DFT results

crystal, symmetry, theory, mean atomic volume [Å³/atom]
UThAs₂, R-3m, DFT (r2SCAN), 26.4
CsAs₂F₇, P2/c, DFT-PBEsol, 19.9
RaPbSe2, Fm-3m, optB86b-vdW, 29.7
K2NiIO6, P1, r2SCAN+U, 14.3